tetragonal zirconium monosulfide (ZrS) in No. 129, Bi atom occupying a Zr lattice site (Bi_Zr), 1 of 16 replaced / DFT-PBEsol / ΔE_sub: 3.66 eV
monoclinic barium bismuth oxyborate (BaBiBO₄) in No. 12, (001)-oriented surface, d_slab = 12.8 Å / HSE03 / calculated electronic band gap: 4.47 eV
CrGeO4 in I41md, neutral Ge vacancy, 36-atom cell, from the pure elements / DFT-PBEsol / formation enthalpy: 5.98 eV
hexagonal FeAl₆Ge₂(101̄0) surface in No. 189, d_slab = 17.5 Å / DFT-r2SCAN / γ_surf: 0.69 J/m^2
Sr3In2Sn2 in Immm, (100) surface, 11.4 Å film / DFT-PBEsol / γ_surf: 0.81 J/m^2
tetragonal WIr₂Ga(110) surface in No. 123, d_slab = 8.0 Å / DFT-r2SCAN / nearest-neighbor distance averaged over all atoms: 2.571 angstrom / z_max − z_min of the slab's atomic positions: 6.857 angstrom / min. internuclear distance: 2.491 angstrom
rhombohedral MgZn₆Se₅Te₂ in No. 160, neutral Se vacancy (V_Se) (site 3 of 5), supercell of 42 atoms / AM05 / calculated widest gap in the density of states around EF: 0.491 eV / calculated gap between the highest occupied and lowest unoccupied levels: 0.491 eV
hexagonal CsCaAt₃ in No. 194, Ba atom occupying a Cs lattice site (Ba_Cs), 1 of 6 replaced / r²SCAN+rVV10 (remark: doubtful: it includes the strain energy of another functional's geometry) / ΔE_sub: 1.66 eV